In the lab, InAs (zincblende, F-43m) shows a pressure slope of the gap of 100 meV/GPa (300 K) and a bulk modulus of 60 GPa. Within r2SCAN+rVV10, InAs (space group P42/mnm) is found to have a pressure coefficient of the band gap dE_g/dP of 95.1 meV/GPa, a calculated hydrostatic deformation potential of the gap (dE_g/dlnV) of -5.21 eV, a calculated volume deformation potential of the minimum direct band gap of -5.19 eV and a bulk modulus of 54.8 GPa.
Within r2SCAN+rVV10, tetragonal HgTl2SiSe4 (space group #121) is found to have a pressure coefficient of the band gap dE_g/dP of -83.4 meV/GPa, a calculated hydrostatic deformation potential of the gap (dE_g/dlnV) of 2.70 eV, a calculated volume deformation potential of the minimum direct band gap of 2.70 eV and a bulk modulus of 32.4 GPa.
C18H26CuN4O4 (space group P-1) was studied in r2SCAN+rVV10, where its pressure coefficient of the band gap dE_g/dP equals 3.4 meV/GPa, its calculated hydrostatic deformation potential of the gap (dE_g/dlnV) equals -0.04 eV, its calculated volume deformation potential of the minimum direct band gap equals 0.54 eV and its bulk modulus equals 12.4 GPa.
Within r2SCAN, BaLa2MnS5 (space group I4/mcm) is found to have a pressure coefficient of the band gap dE_g/dP of -43.2 meV/GPa, a calculated hydrostatic deformation potential of the gap (dE_g/dlnV) of 2.55 eV, a calculated volume deformation potential of the minimum direct band gap of 1.75 eV, a logarithmic derivative of the magnetic moment with respect to volume of 0.09 and a bulk modulus of 59.1 GPa.